DFT-PBE predicts that C4GaInMg2Sc2 (space group I-42m, #121) has an average volume per atom of 15.7 Å³/atom.
PET-OMat-S (machine-learned potential) predicts that MgCo2 (space group P63/mmc) has an average volume per atom of 13.1 Å³/atom.
MACE-MPA-0 (machine-learned potential) gives Cl2ILi3 (space group I4/mmm, #139) an average volume per atom of 21.2 Å³/atom.
MACE-MPA-0 (machine-learned potential) gives NaSrPbLaTi4O12 (space group P-42m) an average volume per atom of 12.1 Å³/atom.
SevenNet-0 (machine-learned potential) gives Co2GeNiSi2Ti3 (space group Pm, #6) an average volume per atom of 13.3 Å³/atom.
r²SCAN+rVV10 gives the indium gallium aluminum oxide InGa2AlO6 (space group R3, #146) an average volume per atom of 10.0 Å³/atom.
DFT-PBEsol gives the titanium iridium oxide TiIrO4 (space group Cmmm, #65) an average volume per atom of 10.5 Å³/atom.
DFT-PBEsol predicts that In2NP (space group P3m1, #156) has an average volume per atom of 20.1 Å³/atom.